DFT results

NbRh2Zn (space group I4/mmm), neutral Nb antisite on the Zn site, supercell of 32 atoms; r2SCAN; average outward relaxation of the first-neighbor shell around the defect: 0.021 Å; maximum displacement of a host atom from its unrelaxed position: 0.051 Å
ScTa3Nb5 (space group Imm2); HSE06; V/N: 19 Å³/atom
full-Heusler HfNi2Sn(1 1 0) surface, t_film = 8.8 Å; r2SCAN; surface energy σ: 1.6 J m-2
Ga7P3As2Sb2 (space group P1), neutral Sb vacancy (site 2 of 2), 28-atom cell, from the pure elements; r²SCAN+D3(BJ)-ATM+SOC (remark: doubtful: it includes the strain energy of another functional's geometry); formation energy: 2.9 eV
LaAg2Al2 (space group Cmme), Au substituting for Ag (4-fold site), 1 in 12; TASK; density of states within about 0.4 eV of the Fermi energy: 0.464 states/eV per atom
HfZrSnS2Te3Se (space group Cm); TM; density of states within about 0.4 eV of the Fermi energy: 0.338 states/eV per atom
wurtz-stannite Cu2ZnSiS4, Cd atom occupying a Zn lattice site, 1 of 4 replaced; r2SCAN; substitution energy: 0.4 eV
FePt3Ni4 (space group Immm); SevenNet-0 (machine-learned potential); G_VRH: 64.46 GPa; Hill Young's modulus E_H: 175.5 GPa; ν_VRH: 0.361; isotropic aggregate V_P: 4.585 km/s; v_t (polycrystal): 2.138 km/s; Debye temperature Θ_D from the average sound velocity: 305.7 K
Pd5Sn (space group R32), neutral vacant Sn site, supercell of 24 atoms; r²SCAN+rVV10; density of states within about 0.4 eV of the Fermi energy: 1.058 states/eV per atom
YRh2Pt (space group C2/m), neutral vacant Y site (20-fold site), supercell of 36 atoms; r2SCAN; density of states within about 0.4 eV of the Fermi energy: 0.733 states/eV per atom
TiNi4 (space group I4/m); HSE06; elastic tensor component C33: 250.8 GPa; elastic tensor component C44: 100.3 GPa; ν_VRH: 0.360; isotropic aggregate V_P: 5.885 km/s; v_t (polycrystal): 2.749 km/s; Debye temperature Θ_D from the average sound velocity: 411.0 K
Co4P4TeSe3 (space group Pc); r2SCAN; V/N: 15 Å³/atom
Ir8SiO15 (space group R3), small pair separation; HSE06; density of states within about 0.4 eV of the Fermi energy: 0.443 states/eV per atom
Ca3Pd2Sn3(0 1 0) surface (space group C2/m), t_film = 6.9 Å; HSE12s; calculated electronic band gap: 0.0 eV
PtO2(1 1 0) surface (space group Pa-3), t_film = 10.4 Å; HSE06; calculated smallest direct gap: 1.189 eV
Ru3Ir2Co (space group P-3m1), Pt atom occupying an Ir lattice site, Pt doping level: 12.5%; PBEsol; cell length a: 2.663 Å; unit-cell parameter c: 12.91 Å; average distance from the dopant site to its 12 nearest neighbors: 2.690 Å; ΔV/V (per-atom volumes): 0.248 %
WO3 (space group Pm-3m); HSE06; calculated largest energy gap near the Fermi level: 1.575 eV; calculated E_LUMO − E_HOMO: 1.575 eV; vs expt.: WO3 (P21/c): band gap = 2.7 eV (n-type)
MoP (space group P3m1), Br atom occupying a P lattice site, 1 of 18 replaced; r²SCAN+D3(BJ)-ATM; density of states within about 0.4 eV of the Fermi energy: 0.376 states/eV per atom
Fe10Si (space group C2/m); HSE06; density of states within about 0.4 eV of the Fermi energy: 0.426 states/eV per atom; near-E_F spin polarization: -43.95 %; maximum site-projected spin moment: 2.970 μB
Cu6NbWTe8 (space group P-4m2), neutral Te-on-Cu antisite (site 2 of 3), 32-atom cell, from the pure elements; PBEsol; formation energy: 1.8 eV
TlMnVCl6(11-20) surface (space group P312), t_film = 12.6 Å; PBEsol; surface energy σ: 0.2 J m-2
TiMoAl6 (space group P4/mmm), Ge atom occupying an Al lattice site (next to 8 Al and 4 Ti), 1 of 24 replaced; SCAN; density of states within about 0.4 eV of the Fermi energy: 0.326 states/eV per atom
scheelite-type CaWO4, Rh atom occupying a W lattice site, Rh doping level: 25%; PBEsol; total spin magnetic moment of the cell: 1 μB; maximum site-projected spin moment: 0.353 μB
Pd2CuIn(11-20) surface (space group P3m1), t_film = 7.3 Å; PBEsol; surface energy σ: 1.0 J m-2